Calculated properties

- AlBN2 in R3m, -2% biaxial strain in the (11-20) plane: PBEsol ε_⊥ (normal to the (11-20) plane) 1.356 %
- hexagonal close-packed Y, ε_biax = +1.5% in the (11-20) plane: PBEsol ε_⊥ (normal to the (11-20) plane) -0.921 %
- wurtzite BP, ε_biax = +1.6% in the (11-20) plane: PBEsol ε_⊥ (normal to the (11-20) plane) -0.318 %